Calculated properties

tetragonal Pt5Ag4 (I4/mmm) by HISS → computed band gap 0.00 eV
rhombohedral ordered Sn0.125Ge0.75Si0.125 (R3m) by LAK (remark: doubtful: it includes the strain energy of another functional's geometry) → formation energy 0.07 eV/atom
monoclinic La2TeSeS (P2/m) by r²SCAN+D3(BJ) → electron effective mass 0.61 m_e
tetragonal Zr4Zn3In (P4/mmm), in the Zr4Au3In lattice by HSE06 → density of states within about 0.2 eV of the Fermi level 0.717 states/eV per atom